DFT results

LuPdGe in Imm2, r2SCAN structure, axes a < c < b by DFT-PBEsol → Fermi velocity averaged over the Fermi surface 4.67 ×10⁵ m/s